Calculated properties

We ran LAK on r²SCAN geometries on an O atom (bonded to 2 In and 1 Ga; 2.87 Å from the defect) at interstitial H (charge -1; as H on metal; nearest metals Ga at 1.6 Å, Zn at 1.7 Å, Ga at 3.1 Å, Ga at 3.1 Å and Ga at 3.1 Å) in low-density amorphous structure of InGaZnO4 at 5.53 grams per cubic centimetre (remark: such values missed their lab check; a learned potential made the glass; usually not the lowest form at this charge) and found that its ¹⁷O quadrupole coupling C_Q (eQV_zz/h) is 4.05 MHz.